Simulation summary

## SiO2 (P6222)
PET-OMAD-S (machine-learned potential) results
relative energy vs. the P212121 polymorph: 9.51 meV per atom

## CsSb (P63/mmc)
revTPSS results
remark: doubtful: it includes the strain energy of another functional's geometry
relative energy vs. the P212121 polymorph: 1095 meV per atom